Computed values

formula & symmetry & case & functional & remark & result \\
\hline
amorphous InGaZnO4 & - & O atom (bonded to 1 In and 3 Zn; 3.12 Å from the defect) at an O vacancy (charge +2; the missing O was bonded to 1 Ga and 3 Zn; nearest metals Zn at 2.1 Å, Zn at 2.6 Å, Zn at 2.7 Å, Ga at 2.9 Å and In at 3.5 Å) & LAK on r2SCAN geometries & such values missed their lab check; a learned potential made the glass & C_Q(¹⁷O) -1.62 MHz \\
third transition state for In–As bond cleavage in InCl2(H2O)-AsH2 (InAs cluster model) by HF in water & - & 3 further explicit waters, etchant at 1 mol/L, a path on which the metal first binds the new group; at this point: In-As breaks & B3LYP-D4/C-PCM & the vibrations don't confirm a saddle & In–As distance to the leaving group 3.712 Å; modulus of the imaginary frequency ω_i 28 cm^-1 \\
CH3_ads on nickel (111) & - & - & rev-vdW-DF2 & - & ΔZPE_ads 0.09 eV; Bader net charge Q_ads -0.28 e; work-function difference between the surface with and without the adsorbate, one adsorbate per 0.85 nm² -0.44 eV; harmonic ν_max of the adsorbate 2781 cm^-1 \\
hydroxylated monoclinic ZrO2 (-111) surface with a bridging OH density of 4.5 nm⁻² & - & MoCl5 adsorbed on a full inhibitor layer of (dimethylamino)trimethylsilane (bound by SiMe3(NMe2) + H* → SiC3H9* + C2H7N; 3.0 per nm²), less one molecule per cell,, supercell area of 1.33 nm² & r2SCAN+rVV10 & not checked against measurements; includes a rearrangement of the surface & ΔE_ads for the molecularly adsorbed state (negative = stable) -1.95 eV \\
Os & P63/mmc & O trapped at a vacancy, O next to 3 Os & DFT-r2SCAN & - & net Bader charge of oxygen -0.85 e; oxygen atomic volume V from Bader partitioning 8.6 Å^3 \\
zincblende aluminum arsenide & F-43m, cubic & cobalt-on-aluminum substitution, defect charge -1, spin moment 3 μ_B, concentration 1·10²⁰ cm⁻³, neglecting scattering by free electrons and holes & r2SCAN + T-matrix and Boltzmann transport & this method missed its lab check on dopants that give free carriers; the defect's scattering is probably a little low; leaves out scattering by the defect's spin or reorientation & lattice thermal conductivity at 300 K with defect scattering from force-constant changes only 79.7 W m-1 K-1 \\
ruthenium & P6_3/mmc, hexagonal & cleavage through a sheet of Ca on Ru sites in the (0001) plane, 3.95 Ca atoms/nm² (1 per 4 primitive surface cells), charge-neutral supercell, cleaved between atomic layers 2.13 Å apart & DFT-r2SCAN & - & rigid decohesion energy at an opening of 0.25 Å 0.364 J m-2; rigid decohesion energy at an opening of 0.45 Å 0.932 J m-2; rigid decohesion energy at an opening of 0.58 Å 1.340 J m-2; rigid decohesion energy at an opening of 0.65 Å 1.561 J m-2; rigid decohesion energy at an opening of 0.9 Å 2.314 J m-2; rigid decohesion energy at an opening of 1.4 Å 3.490 J m-2 \\
the gas-phase reaction Ta(tBu)Cl4 → TaCl4 + tBu & - & - & ωB97M-V//PBE0-D3(BJ) & - & DH_298 (bond dissociation enthalpy) 170.5 kJ mol⁻¹; free energy change ΔG for the reaction at 298 K, 1 bar 113 kJ mol⁻¹; free energy change ΔG for the reaction at 500 K, 1 bar 73 kJ mol⁻¹; free energy change ΔG for the reaction at 700 K, 1 bar 35 kJ mol⁻¹ \\
amorphous SiO2 with 4.1 OH per nm² & - & reaction O-H* + HfCp2Cl2 → O-Hf(C5H5)Cl2* + CpH (HfCp2Cl2 = dichlorobis(cyclopentadienyl)hafnium) at a full inhibitor layer of bis(dimethylamino)dimethylsilane (bound by SiMe2(NMe2)2 + H* → SiC4H12N* + C2H7N; 2.1 per nm²), 1.45 nm² cell & HSE06-D3(BJ)//r2SCAN+rVV10 & not checked against measurements; one patch of a glass that a learned potential made; the slab has a lower form & ΔE_TS (vs. separated reactants) 1.70 eV; energy barrier with respect to the adsorbed state 2.66 eV; ΔE_TS = E_TS(with inhibitor) − E_TS(without inhibitor), best site on each surface 1.59 eV; final-state energy with products adsorbed, relative to reactants at infinite separation 1.11 eV; reaction energy from the separated reactants to the separated products 0.46 eV \\
rutile TiO2 codoped with 2 Sc_Ti and 1 W_Ti per 8 f.u. & - & lowest-energy configuration found, zero stress, space group Imm2, ideal rutile axes a ≤ b & PBEsol on r2SCAN+rVV10 geometries & not checked against measurements & average tungsten Born charge along a 8.19 e; mean Born charge of tungsten in the b direction 8.19 e; average c-axis Born charge of tungsten 7.76 e; average oxygen Born charge along a -2.83 e; mean Born charge of oxygen in the b direction -2.83 e; average c-axis Born charge of oxygen -3.35 e \\
copper & Fm-3m, cubic & Si-O pair (Si on Cu's site and interstitial O), cell with 108 lattice sites, defect–defect distance 3.28 Å, 3 bridging host atoms, O 6-fold coordinated to Cu & PBEsol on rescaled r2SCAN geometries & not checked against measurements & binding energy (positive for attraction) -0.088 eV \\
gaseous GeMe2(OMe) & - & name: methoxodimethylgermanium & ωB97M-V//ωB97X-D3(BJ) & - & energy change of the cation on relaxation from the neutral geometry -1.17 eV; ΔE for anion relaxation from the neutral equilibrium structure -0.70 eV \\